DFT results

PET-OMAD-S (machine-learned potential) predicts that monoclinic Ni2CoPtSi4 [No. 6] (uniaxial strain ε = -1.6% along [010]) has a volume of 12 Å^3/atom. SevenNet-0 (machine-learned potential) gives monoclinic Cu5Pt [No. 12] (remark: without LO-TO splitting) a highest phonon wavenumber at q = 0 (without LO–TO splitting) of 236 cm^-1. DFT-PBE predicts that ScNbGe2 [Pmn21] (+0.75% biaxial strain in the (100) plane) has an energy relative to the unstrained structure of 1.148 meV per atom and a mean in-plane stress σ∥ (positive = tensile) of 1.473 GPa. DFT-r2SCAN predicts that hexagonal ThRb2F6 [No. 189] (in the K2ThF6 lattice) has a calculated energy band gap of 7.4 eV.